According to r2SCAN meta-GGA, a Zn atom (bonded to 5 O; 3.93 Å from the defect) at an O vacancy (charge 0; the missing O was bonded to 1 Ga and 2 Zn; nearest metals Ga at 1.5 Å, Zn at 1.5 Å, Zn at 1.9 Å, Ga at 3.0 Å and Zn at 3.3 Å) in amorphous ternary oxide containing gallium and zinc in a mole ratio of 1 to 2 (remark: not checked against measurements; a learned potential made the glass; with the core hole its sign may differ) has an initial-state Zn 1s core-level binding energy shift relative to the Zn average in the defect-free film of -0.02 eV and a Zn 1s BE shift (initial state only, same atom, defective minus pristine) of -0.07 eV.
According to r2SCAN meta-GGA, a Zn atom (bonded to 4 O; 3.82 Å from the defect) at interstitial H (charge -1; as H on metal; nearest metals Zn at 1.7 Å, Zn at 1.7 Å, Zn at 2.6 Å, Zn at 2.7 Å and Zn at 3.0 Å) in amorphous In-Ga-Zn oxide (In:Ga:Zn = 2:1:3) (remark: not checked against measurements; a learned potential made the glass; usually not the lowest form at this charge; includes a lasting rearrangement of the glass; without the cell's charged background, about 0.2 eV higher per unit of positive charge; with the core hole its sign may differ) has an initial-state Zn 1s core-level binding energy shift relative to the Zn average in the defect-free film of -0.12 eV and a Zn 1s BE shift (initial state only, same atom, defective minus pristine) of 0.07 eV.
At the r2SCAN meta-GGA level, a Zn atom (bonded to 5 O; 3.56 Å from the defect) at an O vacancy holding one H (charge +1; as H on metal; the missing O was bonded to 3 Ga; nearest metals Ga at 1.9 Å, Ga at 2.0 Å, Ga at 2.3 Å, Ga at 3.4 Å and Ga at 3.4 Å) in amorphous ternary oxide containing gallium and zinc in a mole ratio of 5 to 1 (remark: not checked against measurements; a learned potential made the glass; without the cell's charged background, about 0.2 eV higher per unit of positive charge; with the core hole its sign may differ) shows an initial-state Zn 1s core-level binding energy shift relative to the Zn average in the defect-free film of -0.20 eV and a Zn 1s BE shift (initial state only, same atom, defective minus pristine) of 0.06 eV.
According to r2SCAN meta-GGA, a Zn atom (bonded to 4 O; 3.60 Å from the defect) at an O vacancy (charge +2; the missing O was bonded to 3 Ga; nearest metals Ga at 1.6 Å, Ga at 2.1 Å, Ga at 2.7 Å, Ga at 2.7 Å and In at 3.2 Å) in a-InGaZnO4 obtained at a quenching rate of 3 K ps⁻¹ (remark: not checked against measurements; a learned potential made the glass; includes a lasting rearrangement of the glass; without the cell's charged background, about 0.2 eV higher per unit of positive charge; with the core hole its sign may differ) has an initial-state Zn 1s core-level binding energy shift relative to the Zn average in the defect-free film of -0.73 eV and a Zn 1s BE shift (initial state only, same atom, defective minus pristine) of -0.14 eV.
At the r2SCAN meta-GGA level, a Zn atom (bonded to 4 O; 2.50 Å from the defect) at interstitial H (charge -1; as a hydroxyl; nearest metals Zn at 2.4 Å, Zn at 2.5 Å, In at 2.6 Å, Ga at 2.9 Å and Ga at 3.3 Å) in amorphous In-Ga-Zn oxide (In:Ga:Zn = 2:3:1) (remark: not checked against measurements; a learned potential made the glass; metals trap two of the electrons, and in HSE06 such forms are almost never as stable as charge +1; includes a lasting rearrangement of the glass; without the cell's charged background, about 0.2 eV higher per unit of positive charge; with the core hole its sign may differ) shows an initial-state Zn 1s core-level binding energy shift relative to the Zn average in the defect-free film of -0.03 eV and a Zn 1s BE shift (initial state only, same atom, defective minus pristine) of -0.11 eV.
According to r2SCAN meta-GGA, a Zn atom (bonded to 4 O and 1 H; to 4 O without the defect; 1.87 Å from the defect) at an O vacancy holding one H (charge +1; as H on metal; the missing O was bonded to 3 In and 2 Zn; nearest metals Zn at 1.9 Å, In at 2.1 Å, In at 2.5 Å, In at 2.7 Å and Zn at 2.7 Å) in amorphous ternary oxide containing indium and zinc in a mole ratio of 1 to 2 (remark: not checked against measurements; a learned potential made the glass; without the cell's charged background, about 0.2 eV higher per unit of positive charge; with the core hole its sign may differ) has an initial-state Zn 1s core-level binding energy shift relative to the Zn average in the defect-free film of 0.10 eV and a Zn 1s BE shift (initial state only, same atom, defective minus pristine) of 0.06 eV.
According to r2SCAN meta-GGA, a Zn atom (bonded to 4 O; 3.53 Å from the defect) at interstitial H (charge +1; as a hydroxyl; nearest metals Ga at 2.4 Å, Ga at 2.5 Å, Ga at 2.6 Å, Zn at 2.9 Å and Zn at 3.1 Å) in amorphous ternary oxide containing gallium and zinc in a mole ratio of 1 to 1 (remark: not checked against measurements; a learned potential made the glass; includes a lasting rearrangement of the glass; without the cell's charged background, about 0.2 eV higher per unit of positive charge; with the core hole its sign may differ) has an initial-state Zn 1s core-level binding energy shift relative to the Zn average in the defect-free film of 0.12 eV and a Zn 1s BE shift (initial state only, same atom, defective minus pristine) of -0.07 eV.
At the r2SCAN meta-GGA level, a Zn atom (bonded to 4 O; 2.36 Å from the defect) at interstitial H (charge -1; as a hydroxyl; nearest metals Zn at 2.2 Å, Zn at 2.4 Å, Zn at 2.5 Å, Zn at 2.5 Å and Zn at 2.6 Å) in amorphous ternary oxide containing indium and zinc in a mole ratio of 1 to 3 (remark: not checked against measurements; a learned potential made the glass; it may ionize in a larger cell; metals trap two of the electrons, and in HSE06 such forms are almost never as stable as charge +1; without the cell's charged background, about 0.2 eV higher per unit of positive charge; with the core hole its sign may differ) shows an initial-state Zn 1s core-level binding energy shift relative to the Zn average in the defect-free film of -0.09 eV and a Zn 1s BE shift (initial state only, same atom, defective minus pristine) of 0.29 eV.
At the r2SCAN meta-GGA level, a Zn atom (bonded to 4 O and 1 H; to 5 O without the defect; 1.80 Å from the defect) at interstitial H (charge -1; as H on metal; nearest metals Zn at 1.7 Å, Zn at 1.8 Å, Zn at 2.9 Å, Zn at 3.0 Å and Ga at 3.1 Å) in amorphous ternary oxide containing gallium and zinc in a mole ratio of 1 to 5 (remark: not checked against measurements; a learned potential made the glass; usually not the lowest form at this charge; without the cell's charged background, about 0.2 eV higher per unit of positive charge; with the core hole its sign may differ) shows an initial-state Zn 1s core-level binding energy shift relative to the Zn average in the defect-free film of 0.23 eV and a Zn 1s BE shift (initial state only, same atom, defective minus pristine) of 0.22 eV.
At the r2SCAN meta-GGA level, a Zn atom (bonded to 5 O; to 4 O without the defect; 2.51 Å from the defect) at interstitial H (charge -1; as a hydroxyl; nearest metals Zn at 2.4 Å, Zn at 2.5 Å, Ga at 2.9 Å, Ga at 3.2 Å and In at 3.3 Å) in amorphous In-Ga-Zn oxide (In:Ga:Zn = 3:1:2) (remark: not checked against measurements; a learned potential made the glass; it may ionize in a larger cell; metals trap two of the electrons, and in HSE06 such forms are almost never as stable as charge +1; includes a lasting rearrangement of the glass; without the cell's charged background, about 0.2 eV higher per unit of positive charge; with the core hole its sign may differ) shows an initial-state Zn 1s core-level binding energy shift relative to the Zn average in the defect-free film of -0.41 eV and a Zn 1s BE shift (initial state only, same atom, defective minus pristine) of -0.56 eV.
At the r2SCAN meta-GGA level, a Zn atom (bonded to 4 O; 3.32 Å from the defect) at an O vacancy (charge 0; the missing O was bonded to 1 In and 3 Zn; nearest metals Zn at 1.6 Å, Zn at 2.1 Å, Zn at 2.3 Å, In at 2.6 Å and Zn at 3.3 Å) in amorphous ternary oxide containing indium and zinc in a mole ratio of 1 to 5 (remark: not checked against measurements; a learned potential made the glass; with the core hole its sign may differ) shows an initial-state Zn 1s core-level binding energy shift relative to the Zn average in the defect-free film of 0.16 eV and a Zn 1s BE shift (initial state only, same atom, defective minus pristine) of 0.01 eV.
According to r2SCAN meta-GGA, a Zn atom (bonded to 6 O; 2.56 Å from the defect) at interstitial H (charge +1; as a hydroxyl; nearest metals In at 2.4 Å, Zn at 2.5 Å, Zn at 2.6 Å, In at 2.6 Å and In at 2.6 Å) in amorphous In-Ga-Zn-O (In:Ga:Zn = 3:1:1) (remark: not checked against measurements; a learned potential made the glass; without the cell's charged background, about 0.2 eV higher per unit of positive charge; with the core hole its sign may differ) has an initial-state Zn 1s core-level binding energy shift relative to the Zn average in the defect-free film of -0.01 eV and a Zn 1s BE shift (initial state only, same atom, defective minus pristine) of 0.10 eV.
At the r2SCAN meta-GGA level, a Zn atom (bonded to 4 O; to 5 O without the defect; 2.39 Å from the defect) at an O vacancy (charge 0; the missing O was bonded to 2 Ga and 1 Zn; nearest metals Ga at 1.0 Å, Ga at 2.0 Å, Zn at 2.4 Å, Zn at 3.1 Å and Zn at 3.6 Å) in amorphous In-Ga-Zn-O (In:Ga:Zn = 1:3:6) (remark: not checked against measurements; a learned potential made the glass; with the core hole its sign may differ) shows an initial-state Zn 1s core-level binding energy shift relative to the Zn average in the defect-free film of 0.16 eV and a Zn 1s BE shift (initial state only, same atom, defective minus pristine) of 0.49 eV.
At the r2SCAN meta-GGA level, a Zn atom (bonded to 4 O; 3.71 Å from the defect) at interstitial H (charge -1; as H on metal; nearest metals In at 1.8 Å, In at 2.0 Å, Zn at 2.9 Å, Zn at 3.1 Å and In at 3.4 Å) in amorphous ternary oxide containing indium and zinc in a mole ratio of 2 to 1 (remark: not checked against measurements; a learned potential made the glass; usually not the lowest form at this charge; without the cell's charged background, about 0.2 eV higher per unit of positive charge; with the core hole its sign may differ) shows an initial-state Zn 1s core-level binding energy shift relative to the Zn average in the defect-free film of -0.47 eV and a Zn 1s BE shift (initial state only, same atom, defective minus pristine) of -0.10 eV.
According to r2SCAN meta-GGA, a Zn atom (neighbours O at 1.85, 1.90 and 2.00 Å; nearest metal Zn at 2.82 Å; 2.08 Å from the defect) at an O vacancy (charge +2; the missing O was bonded to 2 Ga and 1 Zn; nearest metals Zn at 2.1 Å, Ga at 2.3 Å, Ga at 2.9 Å, Ga at 3.0 Å and Zn at 3.7 Å) in amorphous In-Ga-Zn oxide (In:Ga:Zn = 1:2:1) (remark: not checked against measurements; a learned potential made the glass; without the cell's charged background, about 0.2 eV higher per unit of positive charge; with the core hole its sign may differ) has an initial-state Zn 1s core-level binding energy shift relative to the Zn average in the defect-free film of 0.91 eV and a Zn 1s BE shift (initial state only, same atom, defective minus pristine) of 1.00 eV.
At the r2SCAN meta-GGA level, a Zn atom (bonded to 5 O and 1 H; to 6 O without the defect; 1.87 Å from the defect) at an O vacancy with one H 3.9 Å away (charge -1; as H on metal; the missing O was bonded to 1 Ga and 3 Zn; the metals nearest to the vacant site are Ga at 1.6 Å, Zn at 1.6 Å, Ga at 2.0 Å, Ga at 3.2 Å and Ga at 3.3 Å) in amorphous In-Ga-Zn oxide (In:Ga:Zn = 1:3:2) (remark: not checked against measurements; a learned potential made the glass; it may ionize in a larger cell; metals trap two of the electrons, and in HSE06 such forms are almost never as stable as charge +1; without the cell's charged background, about 0.2 eV higher per unit of positive charge; with the core hole its sign may differ) shows an initial-state Zn 1s core-level binding energy shift relative to the Zn average in the defect-free film of 0.10 eV and a Zn 1s BE shift (initial state only, same atom, defective minus pristine) of 0.56 eV.
At the r2SCAN meta-GGA level, a Zn atom (bonded to 4 O; 3.48 Å from the defect) at interstitial H (charge -1; as a hydroxyl; nearest metals In at 2.7 Å, Zn at 2.7 Å, Ga at 2.8 Å, Zn at 2.8 Å and Zn at 3.3 Å) in amorphous In-Ga-Zn-O (In:Ga:Zn = 5:1:6) (remark: not checked against measurements; a learned potential made the glass; it may ionize in a larger cell; metals trap two of the electrons, and in HSE06 such forms are almost never as stable as charge +1; without the cell's charged background, about 0.2 eV higher per unit of positive charge; with the core hole its sign may differ) shows an initial-state Zn 1s core-level binding energy shift relative to the Zn average in the defect-free film of -0.12 eV and a Zn 1s BE shift (initial state only, same atom, defective minus pristine) of 0.16 eV.
According to r2SCAN meta-GGA, a Zn atom (bonded to 3 O; 3.65 Å from the defect) at interstitial H (charge +1; as a hydroxyl; nearest metals Zn at 2.4 Å, Zn at 2.6 Å, Ga at 2.6 Å, In at 2.8 Å and Ga at 2.8 Å) in amorphous In-Ga-Zn-O (In:Ga:Zn = 1:1:2) (remark: not checked against measurements; a learned potential made the glass; without the cell's charged background, about 0.2 eV higher per unit of positive charge; with the core hole its sign may differ) has an initial-state Zn 1s core-level binding energy shift relative to the Zn average in the defect-free film of 0.58 eV and a Zn 1s BE shift (initial state only, same atom, defective minus pristine) of 0.02 eV.
According to r2SCAN meta-GGA, a Zn atom (with a share of the trapped electrons; neighbours O at 2.01, 2.01 and 2.23 Å; nearest metal Ga at 2.49 Å; 1.6 Å from the defect) at an O vacancy (charge 0; the missing O was bonded to 2 Ga and 1 Zn; nearest metals Zn at 1.6 Å, Ga at 1.7 Å, Ga at 2.4 Å, Ga at 3.1 Å and Ga at 3.2 Å) in amorphous ternary oxide containing gallium and zinc in a mole ratio of 2 to 1 (remark: not checked against measurements; a learned potential made the glass; with the core hole its sign may differ) has an initial-state Zn 1s core-level binding energy shift relative to the Zn average in the defect-free film of 0.88 eV and a Zn 1s BE shift (initial state only, same atom, defective minus pristine) of 0.58 eV.
According to r2SCAN meta-GGA, a Zn atom (bonded to 4 O; 3.82 Å from the defect) at interstitial H (charge -1; as a hydroxyl; nearest metals Zn at 2.5 Å, Zn at 2.7 Å, Zn at 2.8 Å, Zn at 2.8 Å and Ga at 3.0 Å) in amorphous In-Ga-Zn-O (In:Ga:Zn = 1:1:4) (remark: not checked against measurements; a learned potential made the glass; metals trap two of the electrons, and in HSE06 such forms are almost never as stable as charge +1; without the cell's charged background, about 0.2 eV higher per unit of positive charge; with the core hole its sign may differ) has an initial-state Zn 1s core-level binding energy shift relative to the Zn average in the defect-free film of -0.04 eV and a Zn 1s BE shift (initial state only, same atom, defective minus pristine) of -0.01 eV.
According to r2SCAN meta-GGA, a Zn atom (bonded to 4 O; 3.44 Å from the defect) at interstitial H (charge -1; as H on metal; nearest metals In at 1.9 Å, In at 2.0 Å, In at 2.9 Å, Zn at 3.1 Å and Zn at 3.4 Å) in amorphous ternary oxide containing indium and zinc in a mole ratio of 5 to 1 (remark: not checked against measurements; a learned potential made the glass; usually not the lowest form at this charge; without the cell's charged background, about 0.2 eV higher per unit of positive charge; with the core hole its sign may differ) has an initial-state Zn 1s core-level binding energy shift relative to the Zn average in the defect-free film of -0.20 eV and a Zn 1s BE shift (initial state only, same atom, defective minus pristine) of -0.25 eV.
At the r2SCAN meta-GGA level, a Zn atom (neighbours O at 1.88, 2.00 and 2.06 Å; H at 1.62 Å; nearest metal In at 3.02 Å; 1.62 Å from the defect) at an O vacancy holding one H (charge -1; as H on metal; the missing O was bonded to 3 In and 1 Zn; nearest metals In at 1.9 Å, Zn at 2.2 Å, In at 2.3 Å, In at 2.5 Å and Ga at 3.2 Å) in amorphous In-Ga-Zn oxide (In:Ga:Zn = 4:1:1) (remark: not checked against measurements; a learned potential made the glass; it may ionize in a larger cell; metals trap two of the electrons, and in HSE06 such forms are almost never as stable as charge +1; without the cell's charged background, about 0.2 eV higher per unit of positive charge; with the core hole its sign may differ) shows an initial-state Zn 1s core-level binding energy shift relative to the Zn average in the defect-free film of 0.01 eV and a Zn 1s BE shift (initial state only, same atom, defective minus pristine) of 0.32 eV.